DFT results

* orthorhombic Hf₁₂Re₅Os₄Ag₅ in Cmmm, no. 65: r2SCAN bulk elastic modulus 186 GPa
* orthorhombic W₃Te₃Se₂S in Pnnm, no. 58: r2SCAN+rVV10 bulk elastic modulus 45 GPa
* InP in P42/mnm: PBEsol bulk elastic modulus 59 GPa [expt.: InP (cubic, F-43m): bulk modulus = 71 GPa]
* trigonal FeCo₇Cu₂Te₂ in P3m1, no. 156: r2SCAN bulk elastic modulus 57 GPa
* trigonal Hg₃(BF₄)AsTe in P3m1, no. 156: r2SCAN+rVV10 bulk elastic modulus 20 GPa
* MgZn2Cl6 in I212121: r2SCAN+rVV10 bulk elastic modulus 15 GPa
* Y3Zr7Pt7Au3Pb7Sn3 in R3m: r2SCAN+rVV10 bulk elastic modulus 119 GPa
* monoclinic Hf₅Ti₂N₈ in C2/m, no. 12: r2SCAN bulk elastic modulus 261 GPa
* cubic NiIrP₆ in Pn-3, no. 201: r2SCAN bulk elastic modulus 146 GPa
* monoclinic CaSc₄In₂S₈ in C2/m, no. 12: r2SCAN+rVV10 bulk elastic modulus 34 GPa
* tetragonal Zr₉Ta₃Pd₃₂Al₁₄ in P4mm, no. 99: r2SCAN bulk elastic modulus 171 GPa
* ullmannite-type PdSbTe: r2SCAN bulk elastic modulus 85 GPa
* Na3LiBi4Se8 in R-3m: r2SCAN+rVV10 bulk elastic modulus 41 GPa
* monoclinic Ag₂Al₂TeS₃ in C2, no. 5: r2SCAN+rVV10 bulk elastic modulus 63 GPa
* monoclinic CaSb₂O₄ in C2/m, no. 12: r2SCAN bulk elastic modulus 25 GPa
* orthorhombic LaPtAl in Pnma, no. 62: r2SCAN bulk elastic modulus 98 GPa